We ran LDA on a freestanding sheet of orthorhombic BN (Fmm2, no. 42) (1 layer) and found that its harmonic mean of the directional hole effective masses is 0.617 m_0.
We ran PBE+D3(BJ) on a sheet of In4Se3S (Pm) (2 layers) and found that its harmonic mean of the directional hole effective masses is 1.837 m_0.
We ran r2SCAN+rVV10 on monoclinic ScSb₃Se₂Te₄ (Pm, no. 6) and found that its harmonic mean of the directional hole effective masses is 0.144 m_0.
We ran PBE on Rb2MgZnH6 (Fm-3m) and found that its harmonic mean of the directional hole effective masses is 0.464 m_0.